- cubic zinc indium telluride (ZnIn2Te4) (Fd-3m): HSE06+D3 heat of formation -0.35 eV atom⁻¹
- 3R-NbS2: r2SCAN+rVV10 mean atomic volume 19.7 A^3/atom
- rhombohedral copper gallium fluoride (CuGaF6) (R32): PBE mass density 4.12 g/cm^3, signed distance to the hull of all other phases (positive above) 38 meV atom⁻¹, cohesive energy (E_coh) 3.57 eV atom⁻¹, DOS at EF 0.10 per eV per atom
- monoclinic barium lutetium hafnium oxide (Ba5Lu2Hf5O18) (Pm): HSE06 heat of formation -3.45 eV atom⁻¹
- KV(BO3)2 (R-3): r2SCAN+rVV10 modulus of rigidity (G) 41 GPa, Young's modulus 102 GPa
- α-BiB3O6 (C2): r2SCAN mass density 4.46 g/cm^3, signed distance to the hull of all other phases (positive above) 66 meV atom⁻¹, cohesive energy (E_coh) 6.03 eV atom⁻¹ [lab value: density = 4.8969 g/cm³ (single crystal)]
- tetragonal lanthanum nickel germanide (LaNi2Ge2) (I4/mmm): r2SCAN mass density 7.70 g/cm^3, signed distance to the hull of all other phases (positive above) -39 meV atom⁻¹, cohesive energy (E_coh) 4.90 eV atom⁻¹, DOS at EF 0.79 per eV per atom
- MgHf2Ge2 (P4/mbm), no spin: r2SCAN bulk elastic modulus 114 GPa